Computed values

triclinic Al₃LiN₄Sr (space group #2)
functional: optB86b-vdW
average volume per atom: 11.6 Å³/atom